DFT-r2SCAN predicts that Mg replacing Sc at the Σ11(113)[1-10] symmetric tilt GB of L1_2-Al3Sc (Sc substitutional site, 1.5 Å off the boundary plane, 1 solute/1.11 nm²) (remark: not checked against measurements) has a segregation energy from a substitutional site in bulk Al3Sc (negative if bound) of -0.67 eV. DFT-r2SCAN gives molybdenum on Al sites in the Al3Sc(111) / N-terminated WC-type TaN(0001) coincidence interface (on the highest-compression Al site, 1 solute per 0.87 nm², 1:4 surface-cell ratio, 0° in-plane rotation, TaN under -1.6% and -1.6% strain) (remark: not checked against measurements; an idealized interface, with no sites tried inside the TaN; the solute has traded sites with a host atom; the solute relaxes over 1 Å off that site) a segregation energy from a substitutional site in bulk Al3Sc (negative if bound) of -0.76 eV.